T-phase (P42/nmc) Hf0.5Zr0.5O2 (001) film with 6 layers of metal ions and vacuum on both sides, Miller indices referred to a 3.6 × 3.6 × 5.2 Å cell, alternating Hf and Zr planes, 2 O adsorbed as peroxide per 26 Å² cell on each surface | PBEsol on r²SCAN+rVV10 geometries (remark: not checked against measurements; it may have no barrier to the lower form; only metastable) | surface energy (mean of both faces, relative to the crystal and free O2 at 0 K) 1.7 J/m² | energy relative to the bulk monoclinic (P21/c) phase and free O2 at 0 K 553.3 meV per cation | magnitude of the difference between its faces' vacuum levels 0.00 eV
substrate-free alpha-Ga2O3 film (R-3c corundum) with (10-10) orientation and 10 layers of cations, Miller indices referred to a 5.0 × 5.0 × 13.4 Å cell, 7 H2O adsorbed per 67 Å² surface cell on each side | r²SCAN on r²SCAN+rVV10 geometries (remark: the same calculation in r2SCAN+rVV10 missed its lab check) | surface energy (mean of both faces, relative to the crystal and free H2O at 0 K) -0.5 J/m² | energy change from the bare film (per H2O taken up, negative if favorable) -1.347 eV
vacuum-separated HfO2 (110) slab containing 8 cation planes and constructed from the non-centrosymmetric orthorhombic structure (space group Pca2_1), polar axis ∥ c, biaxial strain ε = +3%, uncapped | HSE06 on r²SCAN+rVV10 geometries (remark: not checked against measurements; it may have no barrier to the lower form; only metastable) | surface energy (mean of both faces, relative to the equally strained crystal) 1.5 J/m² | energy relative to the bulk monoclinic (P21/c) phase without strain 600.2 meV per cation | magnitude of the difference between its faces' vacuum levels 0.00 eV